Calculated properties

α-quartz SiO2 (P3221, #154), N_O–Ga_Si, charge 0, C1 symmetry, atom: the defect's N, with 1 Si and 1 Ga as neighbours by r2SCAN meta-GGA → bond angle Si-N-Ga 145 degrees